DFT results

We ran r²SCAN molecular dynamics on one impact of a neutral 25 eV Xe atom on fluorinated monoclinic HfO<sub>2</sub>(-111) surface with 18.3 F atoms per nm² (straight down the normal, aimed 1.14 Å off the F atom sitting 1.0 Å above the top and 1.30 Å off the Hf atom sitting 0.5 Å below the top, slab at 0 K) (remark: the total energy wasn't well conserved; one trajectory, not a mean) and found that its kinetic energy of the atoms that stay (at the run's end, after 369 fs) is 6.49 eV, its gain in potential energy (at the run's end, after 369 fs) is 7.73 eV and its energy carried off by the damping that stands for the surrounding solid (at the run's end, after 369 fs) is 7.27 eV.